PbSe₂ (I4/mcm, tetragonal) by r²SCAN => E_form -0.41 eV per atom
Cs₂AgF₅ (P4/mmm, tetragonal) by PET-MAD-S 1.6 (machine-learned potential) => E_form -2.18 eV per atom